Task: estimate the DFT-HSE06 result for CoNiSnSb (#51).
Answer: formation energy -0.09 eV atom⁻¹

Task: estimate the DFT-PBEsol result for ordered Ta<sub>0.5</sub>Nb<sub>1.5</sub>IrAl<sub>3</sub> (#156).
Answer: formation energy -0.61 eV atom⁻¹

Task: estimate the PET-OMAD-S (machine-learned potential) result for ordered PbSnSe<sub>0.5</sub>Te<sub>1.25</sub>S<sub>0.25</sub> (#12).
Answer: formation energy -0.37 eV atom⁻¹

Task: estimate the PET-MAD-S 1.6 (machine-learned potential) result for ordered Mg<sub>0.5</sub>Cd<sub>0.25</sub>Zn<sub>0.25</sub>S<sub>0.75</sub>Te<sub>0.25</sub> (#6).
Answer: formation energy -1.16 eV atom⁻¹

Q: What does SevenNet-l3i5 (machine-learned potential) give for Ag3PtAlGa (Pm)?
A: The formation energy is -0.25 eV atom⁻¹.

Q: What does DFT (LDA) give for Cs<sub>2</sub>TaBr<sub>4</sub>I<sub>2</sub> (#139)?
A: The formation energy is -1.55 eV atom⁻¹.

Task: estimate the DFT-PBEsol result for ordered Al<sub>0.625</sub>Ga<sub>0.375</sub>P<sub>0.25</sub>Sb<sub>0.75</sub> (#6).
Answer: formation energy -0.14 eV atom⁻¹

Q: What does BEEF-vdW give for Ni<sub>5</sub>Ge (#67) (remark: doubtful: it includes the strain energy of another functional's geometry)?
A: The formation energy is -0.14 eV atom⁻¹.

Task: estimate the rVV10 result for a 2D slab of ZrP<sub>2</sub>O<sub>6</sub>F<sub>2</sub> (#164) (1 layer).
Answer: formation energy -2.77 eV atom⁻¹

Task: estimate the DFT (LDA) result for Ba<sub>4</sub>Sr<sub>8</sub>Mg<sub>3</sub>In (#107) (remark: doubtful: it includes the strain energy of another functional's geometry).
Answer: formation energy -0.02 eV atom⁻¹

Task: estimate the optPBE-vdW result for InGaPAs (Pmm2) (remark: doubtful: it includes the strain energy of another functional's geometry).
Answer: formation energy -0.26 eV atom⁻¹

Q: What does PBEsol+D3(BJ) give for Ga2Al3Sb5 (Cm) (remark: doubtful: it includes the strain energy of another functional's geometry)?
A: The formation energy is -0.05 eV atom⁻¹.

Q: What does DFT-PBEsol give for YSc3Ge8 (C222)?
A: The formation energy is -0.45 eV atom⁻¹.

Q: What does DFT-r2SCAN give for Mn<sub>6</sub>Co<sub>5</sub>Pt (#71)?
A: The formation energy is -0.24 eV atom⁻¹.

Q: What does WC give for CuIn5 (I4/mcm) (remark: doubtful: it includes the strain energy of another functional's geometry)?
A: The formation energy is 0.05 eV atom⁻¹.

Task: estimate the DFT-PBEsol result for NaAg<sub>2</sub>Bi<sub>3</sub>ZrS<sub>8</sub> (#12).
Answer: formation energy -0.65 eV atom⁻¹